Simulation summary

DFT-PBEsol predicts that cubic BiRb$_3$ (ε_[110] = +0.8%, uniaxial) has an E$_{strained}$ − E$_{unstrained}$ of 0.096 meV atom⁻¹ and a σ (uniaxial, tension positive) of 0.099 GPa.